Task: estimate the rev-vdW-DF2 result for the sublimation of 2 mol of solid BeCl2 to 1 mol of gaseous Be2Cl4 (framework structure (I41/acd), 16 formula units in the primitive cell) (remark: this method missed its lab check on differences between like compounds).
Answer: ZPE(gas) − ZPE(crystal) -4.1 kJ/mol